DFT results

crystal & symmetry & case & functional & remark & enthalpy of formation [eV/atom] \\
\hline
Pd$_{2}$AgCu$_{3}$ & Fddd & - & BEEF-vdW & - & -0.06 \\
Cu$_{2}$SnS$_{2}$Se & Cmc2$_{1}$ & - & LDA & - & -0.33 \\
In$_{5}$SbS$_{9}$ & P31m & - & rev-vdW-DF2 & - & -0.61 \\
ordered Cd$_{0.5}$Zn$_{0.5}$Se$_{0.25}$Te$_{0.75}$ & P$\bar{4}$m2 & - & PBEsol & - & -0.42 \\
Pd$_{2}$AuAl & P4/mmm & - & HSE06 & doubtful: it includes the strain energy of another functional's geometry & -0.75 \\
CaHgSn & P6$_{3}$/mmc & - & SevenNet-0 (machine-learned potential) & doubtful: it relaxed to a cell whose proportions differ from the given one's by over 8% & -0.49 \\
CaAuF$_{5}$ & P$\bar{1}$ & - & HSE06 & - & -2.37 \\
AgIn$_{3}$P$_{2}$Se$_{2}$ & P$\bar{4}$m2 & - & HSE06 & doubtful: it includes the strain energy of another functional's geometry & -0.43 \\
In$_{7}$P$_{4}$As$_{3}$ & R3m & R3m site ordering, fraction of unlike pairs = 29% & HSE06 & - & -0.34 \\
SiGe3 & P-4m2 & - & HSE06 & doubtful: it includes the strain energy of another functional's geometry & 0.01 \\
ordered Cd$_{0.75}$Mg$_{0.25}$O & Cmmm & - & r2SCAN & - & -1.64 \\
Ba$_{5}$As$_{2}$OSe & P4/mmm & - & MACE-MPA-0 (machine-learned potential) & - & -1.58 \\
ZnGa$_{5}$ & Cmmm & - & vdW-DF3-opt1 & doubtful: it includes the strain energy of another functional's geometry & 0.04 \\
Ba2AlSiP & P21/m & - & rSCAN & doubtful: it includes the strain energy of another functional's geometry & -0.75 \\
MgCu5S5Se & P3m1 & - & SevenNet-l3i5 (machine-learned potential) & - & -0.36 \\
Cu$_{2}$SiSe$_{3}$ & Cc & - & HSE06 & doubtful: it includes the strain energy of another functional's geometry & -0.43 \\
C$_{3}$Si$_{2}$ & Imma & - & SevenNet-0 (machine-learned potential) & doubtful: it relaxed to a cell whose proportions differ from the given one's by over 8% & 0.43 \\
TiNbRu$_{2}$Co$_{2}$ & Imm2 & - & MACE-MPA-0 (machine-learned potential) & - & -0.19 \\
SrCdCu$_{4}$O$_{6}$ & Pmm2 & - & LDA & doubtful: it includes the strain energy of another functional's geometry & -1.27 \\
ordered CaPtSi$_{0.75}$Ge$_{0.25}$ & R3 & - & HSE06 & - & -1.02 \\
Pb$_{2}$CdSSe$_{2}$ & I4mm & - & PET-MAD-S 1.6 (machine-learned potential) & - & -0.66 \\
ScPd4ZnGa2 & I-4m2 & - & r2SCAN & - & -0.74 \\
ordered Mg$_{0.5}$Zn$_{0.5}$O & P3m1 & - & PBEsol & - & -2.10 \\
HfAg$_{5}$ & P4/mmm & - & PBEsol & - & 0.01 \\